Simulation summary

formula  case  theory  remark  inclination of the molecular tails to the surface normal [deg]
bare rutile TiO2(110)  ordered monolayer of the carboxylic acid C13H26O2 (R-COOH → RCOO* + H*, R = dodecyl, H* on a surface anion), 2.61 molecules per nm², 1 per cell  rev-vdW-DF2  this kind of calculation missed its lab check; sensitive to the slab's thickness; such tilts were far too large  63